Relaxed structures from a DFT study of these cases:
- tris(cyclopentadienyl)lanthanum adsorbed on a full inhibitor layer of aniline (bound by aniline + OH* → C6H6N* + H2O; 4.2 per nm²) on amorphous HfO2 with 6.7 OH per nm²
- the reaction [C6H6N]* + LaCp3 → C5H5* + [C6H6N]La(C5H5)2 (LaCp3 = tris(cyclopentadienyl)lanthanum) at a full inhibitor layer of aniline (bound by aniline + OH* → C6H6N* + H2O; 4.2 per nm²) on amorphous HfO2 with 6.7 OH per nm²
- the reaction O-H* + LaCp3 → O-La(C5H5)2* + CpH (LaCp3 = tris(cyclopentadienyl)lanthanum) at a full inhibitor layer of aniline (bound by aniline + OH* → C6H6N* + H2O; 4.2 per nm²) on amorphous HfO2 with 6.7 OH per nm²
- tris(cyclopentadienyl)lanthanum adsorbed on a full inhibitor layer of aniline (bound by aniline + OH* → C6H6N* + H2O; 4.2 per nm²), less one molecule per cell, on amorphous HfO2 with 6.7 OH per nm²
- the reaction [C6H5N]H* + LaCp3 → [C6H5N]La(C5H5)2* + CpH (LaCp3 = tris(cyclopentadienyl)lanthanum) at a full inhibitor layer of aniline (bound by aniline + OH* → C6H6N* + H2O; 4.2 per nm²), less one molecule per cell, on amorphous HfO2 with 6.7 OH per nm²
- the reaction O-H* + LaCp3 → O-La(C5H5)2* + CpH (LaCp3 = tris(cyclopentadienyl)lanthanum) at a full inhibitor layer of aniline (bound by aniline + OH* → C6H6N* + H2O; 4.2 per nm²), less one molecule per cell, on amorphous HfO2 with 6.7 OH per nm²

They can include metastable forms and reference structures, such as a clean host or a free molecule. Learned potentials proposed many of the starting structures, and made any amorphous part.

A slab (C45H54Hf28LaN5O58), relaxed in r2SCAN+rVV10 with the first 49 atoms held:
191
Lattice="11.0452 0 0 -0.3012 10.8186 0 0 0 35" pbc="T T F"
H 3.936 6.808 6
O 4.147 7.473 6.655
H 0.503 1.544 7.021
H 2.618 3.776 7.005
O 1.034 0.885 7.479
O 1.971 3.436 7.627
H 6.892 8.544 7.691
O 1.544 9.102 7.869
O 9.528 8.735 8.066
Hf 3.057 7.979 8.209
H 4.377 10.627 8.22
O 2.018 6.307 8.3
O 4.565 9.685 8.311
O 6.901 8.257 8.61
Hf -0.088 9.996 8.559
O 10.165 4.413 8.75
Hf 2.333 1.742 8.914
O 4.261 1.958 8.916
Hf 1.026 4.792 8.981
H 6.879 6.044 8.958
O 9.872 0.572 9.287
O 6.962 5.309 9.578
O 7.571 2.533 9.751
Hf 8.725 8.243 9.782
O 1.72 0.124 9.932
Hf 5.617 9.168 10.042
O 1.548 3.061 10.13
Hf 8.717 4.309 10.109
O 3.958 7.954 10.117
Hf 5.618 2.347 10.356
O 9.403 6.454 10.389
O 10.53 9.066 10.431
O 5.564 0.263 10.567
Hf 8.797 1.012 10.78
O 7.66 9.826 10.836
O 0.983 5.385 10.872
O 5.046 4.194 10.951
O 6.887 7.56 10.973
O 9.74 2.813 11.216
Hf 6.206 5.764 11.69
O 1.466 8.172 11.661
Hf 0.733 10.249 11.7
Hf -0.152 6.857 11.828
Hf 0.517 3.438 11.92
O 7.726 4.499 11.956
O 4.279 2.079 12.061
O 6.846 1.814 12.203
Hf 3.387 7.977 12.179
O 5.192 9.052 12.168
O 9.957 0.185 12.266
O 0.997 1.492 12.346
O 4.177 6.127 12.35
Hf 5.151 0.295 12.649
O 10.279 5.038 12.586
O 2.79 10.181 12.552
Hf 4.044 3.955 12.814
O 9.4 8.105 12.787
Hf 7.38 8.707 12.751
O 2.071 4.04 13.158
O 6.746 6.9 13.471
O 6.692 10.464 13.517
Hf 7.473 3.153 13.572
O 5.805 4.342 13.601
O 0.434 9.916 13.724
O 0.369 6.871 13.915
Hf 10.771 1.071 13.987
O -0.059 3.153 14.191
O 8.845 1.75 14.306
O 2.995 8.096 14.265
O 4.446 0.031 14.566
Hf 10.226 5.149 14.567
Hf 10.146 8.612 14.744
O 3.87 2.83 14.807
O 8.281 4.707 14.814
Hf 2.221 10.068 14.778
O 6.483 1.91 14.95
O 7.944 8.765 14.858
H 5.68 4.973 14.992
O 1.579 1.235 15.067
Hf 1.871 3.342 15.1
Hf 7.896 0.155 15.183
O 3.232 5.256 15.223
Hf 7.46 6.678 15.36
Hf 1.888 6.796 15.383
O 9.622 10.541 15.387
O 9.472 6.835 15.613
O 0.753 5.018 15.789
O 0.947 8.63 15.845
Hf 4.844 1.487 15.913
O 5.807 5.391 15.912
H 7.491 3.562 16.623
O 6.489 0.163 16.71
N 3.064 10.692 16.866
Hf 4.162 4.827 17.023
H 0.751 0.451 17.136
N 6.73 7.554 17.13
H 3.818 10.06 17.146
O 2.548 3.445 17.151
H 5.786 7.249 17.329
N 2.74 6.635 17.461
H 9.159 8.639 17.484
H 6.226 10.406 17.491
H 3.484 7.329 17.567
N 5.136 2.854 17.698
C 7.548 3.329 17.675
H 2.202 2.869 17.847
H 9.629 3.815 17.795
C 2.706 0.334 18.027
C 1.347 0.675 18.009
H 0.553 5.236 18.102
C 7.102 8.45 18.104
C 8.395 8.996 18.165
C 8.753 3.48 18.348
H 4.461 2.547 18.402
C 6.399 2.927 18.362
C 1.81 6.936 18.487
H 6.122 5.917 18.568
N 5.152 5.644 18.693
C 0.671 6.14 18.686
H 10.764 1.592 19.05
C 0.765 1.311 19.102
H 5.196 8.387 19.112
H 2.85 8.699 19.132
C 6.178 8.853 19.097
C 8.73 9.913 19.149
C 3.419 0.551 19.219
H 9.743 10.294 19.172
H 4.465 0.255 19.269
C 1.965 8.085 19.259
C 10.735 6.539 19.579
C 6.503 2.641 19.725
C 8.843 3.231 19.716
H 2.918 4.553 19.7
H 9.849 5.925 19.702
C 4.925 5.313 20.013
C 0.967 8.494 20.135
C 6.537 9.749 20.096
C 7.812 10.301 20.12
C 2.822 1.158 20.317
C 1.495 1.574 20.257
H 5.618 2.352 20.282
H 9.774 3.382 20.251
C -0.183 7.73 20.293
C 7.71 2.8 20.392
C 3.733 4.683 20.411
H 1.075 9.45 20.643
H 6.826 6.036 20.706
H 8.391 0.182 20.895
H 10.048 8.08 20.919
H 5.82 9.997 20.871
C 5.909 5.53 20.995
H 1.027 2.066 21.102
H 3.405 1.324 21.217
H 7.755 2.611 21.459
H 3.355 9.695 21.532
H 10.213 10.562 21.509
C 3.576 4.221 21.712
H 0.698 5.066 21.756
H 3.768 7.061 21.85
H 2.652 3.73 21.993
C 5.744 5.068 22.287
H 9.302 6.069 22.283
C 3.375 9.168 22.475
C 3.594 7.777 22.641
C 10.289 10.358 22.567
C 4.583 4.391 22.655
C 0.337 5.383 22.726
H 8.577 8.976 22.945
H 6.531 5.232 23.016
C 10.101 5.929 22.998
H 1.293 0.772 23.164
La 0.873 8.122 23.329
C 9.429 9.525 23.323
C 0.507 0.086 23.439
H 4.46 4.019 23.665
C 3.207 9.742 23.75
C 1.057 5.344 23.933
C 3.559 7.5 24.02
H 3.034 10.785 23.966
H 2.064 4.979 24.057
C 10.04 6.228 24.371
H 3.715 6.535 24.475
C 3.296 8.708 24.707
C 9.87 9.559 24.662
C -0.045 10.404 24.734
H 9.191 6.647 24.89
C 0.239 5.889 24.95
H 9.413 9.044 25.495
H 0.511 10.648 25.628
H 3.228 8.828 25.779
H 0.501 5.98 25.995

A slab (C45H54Hf28LaN5O58), relaxed in r2SCAN+rVV10 with the first 49 atoms held:
191
Lattice="11.0452 0 0 -0.3012 10.8186 0 0 0 35" pbc="T T F"
H 3.936 6.808 6
O 4.147 7.473 6.655
H 0.503 1.544 7.021
H 2.618 3.776 7.005
O 1.034 0.885 7.479
O 1.971 3.436 7.627
H 6.892 8.544 7.691
O 1.544 9.102 7.869
O 9.528 8.735 8.066
Hf 3.057 7.979 8.209
H 4.377 10.627 8.22
O 2.018 6.307 8.3
O 4.565 9.685 8.311
O 6.901 8.257 8.61
Hf -0.088 9.996 8.559
O 10.165 4.413 8.75
Hf 2.333 1.742 8.914
O 4.261 1.958 8.916
Hf 1.026 4.792 8.981
H 6.879 6.044 8.958
O 9.872 0.572 9.287
O 6.962 5.309 9.578
O 7.571 2.533 9.751
Hf 8.725 8.243 9.782
O 1.72 0.124 9.932
Hf 5.617 9.168 10.042
O 1.548 3.061 10.13
Hf 8.717 4.309 10.109
O 3.958 7.954 10.117
Hf 5.618 2.347 10.356
O 9.403 6.454 10.389
O 10.53 9.066 10.431
O 5.564 0.263 10.567
Hf 8.797 1.012 10.78
O 7.66 9.826 10.836
O 0.983 5.385 10.872
O 5.046 4.194 10.951
O 6.887 7.56 10.973
O 9.74 2.813 11.216
Hf 6.206 5.764 11.69
O 1.466 8.172 11.661
Hf 0.733 10.249 11.7
Hf -0.152 6.857 11.828
Hf 0.517 3.438 11.92
O 7.726 4.499 11.956
O 4.279 2.079 12.061
O 6.846 1.814 12.203
Hf 3.387 7.977 12.179
O 5.192 9.052 12.168
O 9.96 0.186 12.264
O 1.001 1.493 12.349
O 4.176 6.127 12.35
O 10.278 5.039 12.583
O 2.79 10.182 12.554
Hf 5.149 0.294 12.651
Hf 4.044 3.955 12.813
O 9.399 8.106 12.786
Hf 7.377 8.705 12.753
O 2.072 4.045 13.158
O 6.744 6.897 13.47
O 6.69 10.463 13.519
Hf 7.472 3.151 13.57
O 5.805 4.342 13.603
O 0.435 9.917 13.724
O 0.369 6.873 13.914
Hf 10.77 1.071 13.986
O -0.059 3.153 14.186
O 8.843 1.748 14.306
O 2.996 8.099 14.269
O 4.442 0.036 14.57
Hf 10.227 5.148 14.563
Hf 10.142 8.612 14.742
O 3.867 2.832 14.804
O 8.282 4.7 14.817
Hf 2.218 10.073 14.784
O 6.481 1.911 14.945
O 7.94 8.759 14.859
H 5.679 4.96 15.006
O 1.573 1.235 15.078
Hf 1.871 3.342 15.098
Hf 7.896 0.152 15.185
O 3.232 5.262 15.232
Hf 7.46 6.662 15.358
Hf 1.886 6.802 15.384
O 9.62 10.54 15.38
O 9.472 6.829 15.605
O 0.754 5.017 15.781
O 0.945 8.634 15.847
Hf 4.845 1.494 15.915
O 5.808 5.379 15.924
H 7.506 3.475 16.616
O 6.489 0.17 16.71
N 3.075 10.703 16.876
Hf 4.151 4.835 17.029
N 6.759 7.526 17.145
H 3.832 10.064 17.131
H 0.789 0.549 17.204
O 2.539 3.448 17.151
H 5.811 7.25 17.367
H 9.223 8.522 17.418
N 2.72 6.64 17.467
H 6.229 10.43 17.505
H 3.466 7.329 17.594
N 5.129 2.863 17.706
C 7.551 3.291 17.678
H 2.226 2.832 17.83
H 9.644 3.73 17.79
H 0.512 5.252 18.028
C 2.748 0.325 18.063
C 1.4 0.705 18.084
C 7.17 8.455 18.067
C 8.479 8.963 18.073
H 4.454 2.557 18.411
C 6.389 2.949 18.375
C 8.756 3.447 18.352
C 1.784 6.919 18.493
H 6.095 5.926 18.6
C 0.634 6.131 18.648
N 5.117 5.677 18.706
H 9.879 10.298 18.947
C 8.855 9.948 18.97
H 5.287 8.503 19.119
C 6.28 8.942 19.053
C 3.489 0.48 19.249
C 0.846 1.283 19.225
H 10.85 1.587 19.208
H 2.845 8.638 19.224
H 4.535 0.18 19.258
C 1.948 8.034 19.315
C 10.691 6.509 19.54
H 9.791 5.909 19.62
C 8.829 3.269 19.731
H 2.866 4.57 19.671
C 6.476 2.734 19.753
C 7.962 10.445 19.912
C 4.856 5.359 20.024
C 6.679 9.913 19.963
C 0.949 8.417 20.2
H 5.58 2.494 20.316
H 9.759 3.424 20.267
C 10.827 7.666 20.305
C 2.923 1.034 20.389
C 1.596 1.457 20.383
C 7.681 2.904 20.422
C 3.666 4.71 20.398
H 8.563 0.392 20.612
H 5.984 10.25 20.726
H 6.726 6.12 20.759
H 1.069 9.339 20.763
H 9.999 8.011 20.916
C 5.814 5.594 21.028
H 3.529 1.159 21.279
H 1.149 1.901 21.265
H 7.715 2.775 21.498
H 0.478 4.832 21.628
H 10.156 10.398 21.596
C 3.498 4.228 21.69
H 2.58 3.714 21.948
H 9.023 5.764 21.984
H 3.523 7.157 22.036
C 5.639 5.11 22.311
H 2.971 9.782 22.289
H 8.268 8.718 22.533
C 4.491 4.396 22.648
C 0.015 5.065 22.578
C 10.031 10.089 22.623
C 9.749 5.575 22.763
C 3.228 7.664 22.945
H 6.411 5.279 23.054
C 2.938 9.046 23.081
C 9.041 9.201 23.116
La 0.441 7.759 23.434
H 4.365 4.001 23.648
H 0.888 0.406 23.655
C -0.236 10.528 23.709
C 0.614 4.937 23.845
H 1.608 4.569 24.042
C 9.548 5.762 24.143
C 3.092 7.072 24.213
H 3.269 6.036 24.447
C 2.627 9.297 24.432
C 9.221 9.093 24.509
H 8.643 6.124 24.608
C 10.735 5.388 24.815
C 10.322 9.901 24.876
H 2.373 10.253 24.862
C 2.697 8.073 25.13
H 8.612 8.511 25.185
H 10.889 5.395 25.886
H 10.697 10.046 25.88
H 2.531 7.936 26.19

A slab (C45H54Hf28LaN5O58), relaxed in r2SCAN+rVV10 with the first 49 atoms held:
191
Lattice="11.0452 0 0 -0.3012 10.8186 0 0 0 35" pbc="T T F"
H 3.936 6.808 6
O 4.147 7.473 6.655
H 0.503 1.544 7.021
H 2.618 3.776 7.005
O 1.034 0.885 7.479
O 1.971 3.436 7.627
H 6.892 8.544 7.691
O 1.544 9.102 7.869
O 9.528 8.735 8.066
Hf 3.057 7.979 8.209
H 4.377 10.627 8.22
O 2.018 6.307 8.3
O 4.565 9.685 8.311
O 6.901 8.257 8.61
Hf -0.088 9.996 8.559
O 10.165 4.413 8.75
Hf 2.333 1.742 8.914
O 4.261 1.958 8.916
Hf 1.026 4.792 8.981
H 6.879 6.044 8.958
O 9.872 0.572 9.287
O 6.962 5.309 9.578
O 7.571 2.533 9.751
Hf 8.725 8.243 9.782
O 1.72 0.124 9.932
Hf 5.617 9.168 10.042
O 1.548 3.061 10.13
Hf 8.717 4.309 10.109
O 3.958 7.954 10.117
Hf 5.618 2.347 10.356
O 9.403 6.454 10.389
O 10.53 9.066 10.431
O 5.564 0.263 10.567
Hf 8.797 1.012 10.78
O 7.66 9.826 10.836
O 0.983 5.385 10.872
O 5.046 4.194 10.951
O 6.887 7.56 10.973
O 9.74 2.813 11.216
Hf 6.206 5.764 11.69
O 1.466 8.172 11.661
Hf 0.733 10.249 11.7
Hf -0.152 6.857 11.828
Hf 0.517 3.438 11.92
O 7.726 4.499 11.956
O 4.279 2.079 12.061
O 6.846 1.814 12.203
Hf 3.387 7.977 12.179
O 5.192 9.052 12.168
O 9.957 0.185 12.266
O 0.997 1.493 12.347
O 4.176 6.126 12.349
Hf 5.151 0.294 12.649
O 10.279 5.038 12.586
O 2.79 10.182 12.552
Hf 4.044 3.955 12.813
O 9.4 8.105 12.787
Hf 7.379 8.706 12.752
O 2.072 4.04 13.159
O 6.745 6.898 13.47
O 6.692 10.464 13.518
Hf 7.473 3.152 13.571
O 5.805 4.342 13.602
O 0.434 9.916 13.724
O 0.37 6.871 13.915
Hf 10.771 1.071 13.987
O -0.059 3.153 14.191
O 8.844 1.749 14.307
O 2.994 8.097 14.265
O 4.445 0.033 14.566
Hf 10.228 5.149 14.566
Hf 10.145 8.611 14.744
O 3.87 2.833 14.811
O 8.282 4.705 14.814
Hf 2.22 10.069 14.779
O 6.483 1.91 14.949
O 7.943 8.763 14.859
H 5.684 4.967 14.993
O 1.578 1.235 15.068
Hf 1.871 3.341 15.1
Hf 7.896 0.153 15.185
O 3.233 5.259 15.224
Hf 7.461 6.672 15.358
Hf 1.888 6.798 15.384
O 9.621 10.541 15.386
O 9.473 6.833 15.611
O 0.754 5.018 15.788
O 0.946 8.63 15.846
Hf 4.844 1.488 15.915
O 5.81 5.385 15.914
H 7.502 3.532 16.617
O 6.487 0.163 16.71
N 3.066 10.694 16.869
Hf 4.162 4.826 17.02
H 0.756 0.468 17.146
N 6.743 7.54 17.137
H 3.819 10.06 17.147
O 2.548 3.445 17.151
H 5.806 7.228 17.356
N 2.742 6.639 17.463
H 9.176 8.624 17.462
H 6.219 10.402 17.488
H 3.491 7.327 17.573
N 5.139 2.856 17.699
C 7.554 3.32 17.674
H 2.201 2.872 17.848
H 9.636 3.804 17.792
C 2.712 0.336 18.033
C 1.355 0.684 18.02
H 0.53 5.269 18.071
C 7.121 8.451 18.092
C 8.413 8.998 18.135
C 8.757 3.483 18.348
H 4.464 2.55 18.404
C 6.401 2.936 18.364
C 1.811 6.944 18.487
H 6.125 5.892 18.579
N 5.147 5.646 18.694
C 0.658 6.164 18.667
C 0.778 1.318 19.117
H 10.779 1.604 19.069
H 5.222 8.403 19.116
C 6.203 8.871 19.084
C 8.752 9.94 19.095
H 9.765 10.32 19.106
C 3.43 0.548 19.224
H 2.875 8.681 19.165
H 4.476 0.251 19.268
C 1.978 8.081 19.275
C 10.719 6.569 19.553
C 6.499 2.676 19.733
C 8.84 3.261 19.722
H 2.894 4.569 19.677
H 9.822 5.969 19.661
C 4.899 5.324 20.012
C 0.979 8.496 20.146
C 6.566 9.792 20.059
C 7.838 10.351 20.06
C 2.839 1.153 20.326
C 1.512 1.572 20.271
H 5.611 2.401 20.293
H 9.769 3.422 20.259
C -0.187 7.75 20.282
C 7.704 2.845 20.402
C 3.7 4.7 20.398
H 6.795 6.04 20.726
H 1.096 9.444 20.667
H 8.419 0.252 20.815
H 5.852 10.059 20.832
H 10.042 8.109 20.899
C 5.872 5.54 21.006
H 1.048 2.061 21.12
H 3.425 1.319 21.223
H 7.745 2.676 21.472
H 10.217 10.574 21.484
C 3.526 4.243 21.699
H 0.612 5.041 21.705
H 3.324 9.728 21.662
H 3.719 7.08 21.873
H 2.597 3.754 21.97
H 9.214 6.063 22.183
C 5.692 5.081 22.297
C 10.252 10.351 22.54
C 3.312 9.157 22.581
C 4.524 4.407 22.652
C 0.23 5.35 22.669
C 3.522 7.759 22.689
H 8.51 8.985 22.832
C 9.993 5.906 22.916
H 6.471 5.243 23.034
H 1.25 0.73 23.22
C 9.356 9.515 23.249
La 0.782 8.079 23.323
C 0.445 0.051 23.455
H 4.388 4.037 23.661
C 0.92 5.291 23.894
C 3.109 9.673 23.875
H 1.919 4.913 24.039
C 3.446 7.42 24.053
H 2.934 10.706 24.133
C 9.9 6.19 24.29
H 3.584 6.435 24.468
C 9.749 9.519 24.603
C -0.158 10.348 24.731
H 9.042 6.611 24.793
C 3.165 8.596 24.786
C 0.082 5.832 24.896
H 9.255 8.997 25.41
H 0.367 10.569 25.649
H 0.318 5.908 25.949
H 3.066 8.668 25.861

A slab (C45H54Hf28LaN5O58), relaxed in r2SCAN+rVV10 with the first 49 atoms held:
191
Lattice="11.0452 0 0 -0.3012 10.8186 0 0 0 35" pbc="T T F"
H 3.936 6.808 6
O 4.147 7.473 6.655
H 0.503 1.544 7.021
H 2.618 3.776 7.005
O 1.034 0.885 7.479
O 1.971 3.436 7.627
H 6.892 8.544 7.691
O 1.544 9.102 7.869
O 9.528 8.735 8.066
Hf 3.057 7.979 8.209
H 4.377 10.627 8.22
O 2.018 6.307 8.3
O 4.565 9.685 8.311
O 6.901 8.257 8.61
Hf -0.088 9.996 8.559
O 10.165 4.413 8.75
Hf 2.333 1.742 8.914
O 4.261 1.958 8.916
Hf 1.026 4.792 8.981
H 6.879 6.044 8.958
O 9.872 0.572 9.287
O 6.962 5.309 9.578
O 7.571 2.533 9.751
Hf 8.725 8.243 9.782
O 1.72 0.124 9.932
Hf 5.617 9.168 10.042
O 1.548 3.061 10.13
Hf 8.717 4.309 10.109
O 3.958 7.954 10.117
Hf 5.618 2.347 10.356
O 9.403 6.454 10.389
O 10.53 9.066 10.431
O 5.564 0.263 10.567
Hf 8.797 1.012 10.78
O 7.66 9.826 10.836
O 0.983 5.385 10.872
O 5.046 4.194 10.951
O 6.887 7.56 10.973
O 9.74 2.813 11.216
Hf 6.206 5.764 11.69
O 1.466 8.172 11.661
Hf 0.733 10.249 11.7
Hf -0.152 6.857 11.828
Hf 0.517 3.438 11.92
O 7.726 4.499 11.956
O 4.279 2.079 12.061
O 6.846 1.814 12.203
Hf 3.387 7.977 12.179
O 5.192 9.052 12.168
O 9.976 0.18 12.251
O 1.007 1.503 12.385
O 4.126 6.138 12.361
O 10.297 5.043 12.616
O 2.789 10.169 12.594
Hf 5.178 0.323 12.656
Hf 3.994 3.951 12.733
O 9.393 8.102 12.779
Hf 7.355 8.699 12.763
O 2.032 4.11 13.204
O 6.736 6.9 13.439
O 5.759 4.384 13.516
Hf 7.392 3.18 13.627
O 6.645 10.459 13.556
O 0.423 9.89 13.739
O 0.408 6.9 13.918
Hf 10.711 1.049 13.992
O 8.786 1.738 14.269
O -0.076 3.112 14.277
O 3.031 8.093 14.319
O 4.38 0.312 14.535
O 3.839 3.004 14.61
Hf 10.315 5.12 14.58
Hf 10.066 8.601 14.73
Hf 2.263 10.166 14.734
O 8.333 4.689 14.795
O 7.928 8.738 14.848
O 1.548 1.151 15.102
O 6.41 2.019 15.074
Hf 1.905 3.187 15.15
H 5.465 5.108 15.104
Hf 7.845 0.18 15.21
Hf 7.429 6.587 15.349
Hf 1.827 6.999 15.441
O 9.568 10.538 15.384
O 9.529 6.789 15.578
O 1.046 5.032 15.666
O 5.723 5.616 15.897
O 0.913 8.63 15.928
Hf 4.657 1.756 16
O 6.531 0.053 16.748
H 7.115 3.877 16.712
H 4.164 10.132 16.732
N 3.267 10.625 16.755
O 2.941 3.011 16.918
H 9.544 3.84 17.097
N 2.949 6.306 17.287
N 7.046 7.401 17.262
H 3.81 6.842 17.404
C 7.521 3.313 17.539
H 6.08 7.237 17.522
H 9.669 7.792 17.54
H 1.055 0.155 17.571
H 6.435 10.377 17.558
H 0.612 5.144 17.746
C 8.889 3.281 17.761
N 5.266 2.562 18.06
C 2.819 10.668 18.084
H 6.113 5.315 18.186
C 7.662 8.163 18.22
C 9.059 8.303 18.271
C 1.775 0.067 18.377
C 6.649 2.601 18.367
Hf 3.757 4.283 18.375
C 2.106 6.54 18.41
C 0.914 5.811 18.54
H 4.83 1.882 18.694
C 9.425 2.568 18.826
N 5.421 5.402 18.929
H 4.778 10.383 18.924
H 10.496 2.554 18.996
C 3.729 10.543 19.146
H 3.376 8.004 19.34
H 5.843 8.621 19.27
C 6.918 8.775 19.254
C 9.669 8.942 19.334
C 7.187 1.902 19.448
H 8.015 5.174 19.434
C 2.478 7.407 19.444
H 10.749 8.965 19.356
C 1.364 0.13 19.696
C 8.557 1.892 19.678
H 10.277 5.345 19.749
C 0.155 5.904 19.693
H 0.309 0.254 19.896
H 6.526 1.347 20.107
O 2.983 4.026 20.067
C 6.07 5.809 20.086
C 7.461 5.655 20.233
C 7.541 9.41 20.315
C 8.928 9.497 20.371
H 8.948 1.349 20.527
C 3.307 10.608 20.465
C 1.727 7.474 20.604
C 1.962 10.807 20.747
C 0.572 6.705 20.751
H 0.351 1.85 20.915
H 4.311 6.587 21.024
C 5.379 6.439 21.131
H 6.937 9.812 21.123
H 9.81 3.958 21.224
H 9.418 9.968 21.217
H 4.029 10.495 21.268
H 4.336 2.503 21.4
C 8.112 6.121 21.36
H 2.028 8.15 21.392
H 9.18 5.992 21.45
H -0.031 6.805 21.646
H 1.913 0.016 21.77
C 0.175 2.37 21.837
H 6.91 2.842 22.012
C 10.424 3.518 21.992
C 6.051 6.931 22.243
La 2.084 4.412 22.256
C 4.793 2.596 22.378
H 6.099 4.326 22.363
C 7.421 6.768 22.376
C 6.106 3.262 22.631
H 3.533 7.479 22.87
H 5.508 7.45 23.02
C 0.737 2.063 23.097
H 7.942 7.159 23.242
H 1.357 1.213 23.336
C 10.495 3.929 23.341
C 4.347 2.068 23.545
C 3.108 6.74 23.529
H 3.441 1.492 23.681
H 1.002 7.451 23.726
H 9.975 4.773 23.772
C 0.281 3.02 24.025
H 4.818 5.391 24.001
C 1.764 6.725 23.976
C 6.338 3.043 24.085
C 3.78 5.657 24.127
C 5.302 2.354 24.605
H 7.214 3.396 24.61
C 2.851 4.975 24.948
C 1.62 5.654 24.874
H 0.525 3.042 25.076
H 0.719 5.392 25.404
H 5.187 2.047 25.636
H 3.067 4.105 25.552

A slab (C40H48Hf28LaN5O58), relaxed in r2SCAN+rVV10 with the first 49 atoms held:
180
Lattice="11.0452 0 0 -0.3012 10.8186 0 0 0 35" pbc="T T F"
H 3.936 6.808 6
O 4.147 7.473 6.655
H 0.503 1.544 7.021
H 2.618 3.776 7.005
O 1.034 0.885 7.479
O 1.971 3.436 7.627
H 6.892 8.544 7.691
O 1.544 9.102 7.869
O 9.528 8.735 8.066
Hf 3.057 7.979 8.209
H 4.377 10.627 8.22
O 2.018 6.307 8.3
O 4.565 9.685 8.311
O 6.901 8.257 8.61
Hf -0.088 9.996 8.559
O 10.165 4.413 8.75
Hf 2.333 1.742 8.914
O 4.261 1.958 8.916
Hf 1.026 4.792 8.981
H 6.879 6.044 8.958
O 9.872 0.572 9.287
O 6.962 5.309 9.578
O 7.571 2.533 9.751
Hf 8.725 8.243 9.782
O 1.72 0.124 9.932
Hf 5.617 9.168 10.042
O 1.548 3.061 10.13
Hf 8.717 4.309 10.109
O 3.958 7.954 10.117
Hf 5.618 2.347 10.356
O 9.403 6.454 10.389
O 10.53 9.066 10.431
O 5.564 0.263 10.567
Hf 8.797 1.012 10.78
O 7.66 9.826 10.836
O 0.983 5.385 10.872
O 5.046 4.194 10.951
O 6.887 7.56 10.973
O 9.74 2.813 11.216
Hf 6.206 5.764 11.69
O 1.466 8.172 11.661
Hf 0.733 10.249 11.7
Hf -0.152 6.857 11.828
Hf 0.517 3.438 11.92
O 7.726 4.499 11.956
O 4.279 2.079 12.061
O 6.846 1.814 12.203
Hf 3.387 7.977 12.179
O 5.192 9.052 12.168
O 9.984 0.194 12.245
O 1.015 1.512 12.393
O 4.137 6.143 12.356
O 10.3 5.045 12.636
O 2.777 10.161 12.584
Hf 5.181 0.331 12.656
Hf 4.004 3.95 12.734
O 9.378 8.103 12.762
Hf 7.341 8.688 12.774
O 2.042 4.112 13.192
O 5.763 4.408 13.543
O 6.717 6.89 13.478
O 6.661 10.464 13.547
Hf 7.393 3.188 13.615
O 0.414 9.897 13.733
O 0.377 6.92 13.933
Hf 10.717 1.061 13.992
O 8.794 1.758 14.261
O -0.061 3.12 14.298
O 3.02 8.081 14.322
O 4.372 0.273 14.515
O 3.854 2.937 14.54
Hf 10.318 5.118 14.602
Hf 10.048 8.597 14.707
Hf 2.245 10.16 14.732
O 8.328 4.671 14.838
O 7.916 8.721 14.849
O 6.402 2.012 15.017
O 1.559 1.157 15.127
Hf 1.955 3.189 15.131
Hf 7.839 0.207 15.199
H 5.469 4.947 15.269
O 9.555 10.544 15.346
Hf 7.414 6.571 15.392
Hf 1.807 7.021 15.458
O 1.093 5.05 15.629
O 9.483 6.789 15.581
O 0.885 8.658 15.919
Hf 4.674 1.702 15.995
O 5.696 5.415 16.101
H 4.202 10.042 16.531
H 7.49 3.427 16.632
O 6.439 0.058 16.666
N 3.321 10.522 16.729
O 3.118 3.094 16.844
H 9.852 2.978 17.132
H 9.328 8.859 17.068
N 7.015 7.449 17.258
N 2.875 6.392 17.379
C 7.752 2.871 17.519
H 3.471 7.189 17.628
H 6.335 10.645 17.581
H 6.243 6.956 17.704
C 9.084 2.626 17.818
H 1.102 4.407 17.849
N 5.393 2.524 17.956
Hf 4.284 4.56 17.956
C 8.846 8.884 18.031
H 1.419 0.366 18.067
C 3.1 10.38 18.107
C 7.634 8.205 18.228
C 1.781 6.396 18.303
C 6.735 2.384 18.351
H 6.83 5.076 18.411
C 0.902 5.306 18.408
H 5.022 9.47 18.478
H 4.801 2.074 18.662
C 1.902 10.781 18.7
C 4.106 9.841 18.927
H 10.449 9.997 18.857
C 9.434 1.965 18.989
N 5.994 5.272 18.958
H 2.253 8.316 19.121
C 9.5 9.521 19.068
H 10.471 1.774 19.231
C 1.57 7.482 19.155
H 10.193 4.5 19.309
C 10.858 5.351 19.27
C 7.091 1.748 19.54
C 7.08 8.294 19.523
O 3.42 4.587 19.599
H 1.478 2.521 19.66
H 6.133 7.807 19.704
C 8.428 1.571 19.864
H 8.197 4.262 19.998
C 0.482 7.517 20.017
C 10.625 6.463 20.077
C 1.725 10.641 20.07
H 6.315 1.41 20.22
C 6.369 5.336 20.291
C 3.936 9.749 20.302
C 8.985 9.507 20.357
H 1.088 0.123 20.52
H 0.336 8.39 20.629
C 7.753 8.9 20.57
C 1.445 2.623 20.734
C 7.592 4.795 20.722
H 9.751 6.515 20.715
H 8.685 1.114 20.808
H 4.689 6.515 20.927
H 4.742 9.352 20.91
C 2.74 10.149 20.883
H 10.368 3.148 21.17
H 9.523 9.973 21.176
H 3.561 2.238 21.288
C 5.597 6.012 21.253
La 2.07 5.189 21.428
C 0.33 2.986 21.522
C 2.554 2.485 21.593
H 7.314 8.879 21.562
C 8.026 4.926 22.031
H 2.602 10.094 21.955
H 8.976 4.491 22.327
H 1.114 8.479 22.516
C 6.055 6.172 22.553
H 3.713 7.93 22.767
C 2.131 2.774 22.907
C 0.754 3.082 22.862
C 7.267 5.626 22.961
C 1.53 7.614 23.005
C 2.9 7.326 23.145
H 5.475 6.754 23.256
H 0.127 3.339 23.702
C 0.792 6.612 23.673
H 2.752 2.764 23.791
H 10.76 6.564 23.755
C 3.012 6.14 23.919
H 7.612 5.753 23.979
H 3.925 5.66 24.238
C 1.712 5.723 24.259
H 1.471 4.865 24.866
